DFT results

ordered Ga0.625Al0.375Se0.875S0.125 in P3m1 by rev-vdW-DF2 -> hole mass (harmonic mean over directions) 0.343 m_e
InF3 in R-3c, on the lattice of IrF3 by GGA-PBEsol (remark: doubtful) -> hole mass (harmonic mean over directions) 1.943 m_e
PbMn2Cl6 in P-31m, +2% uniaxial strain along [0001], other dimensions held by GGA-PBEsol (remark: doubtful) -> hole mass (harmonic mean over directions) 1.245 m_e
CuV2O6 in P-1, -2% uniaxial strain along [001] by r²SCAN (remark: doubtful) -> hole mass (harmonic mean over directions) 2.702 m_e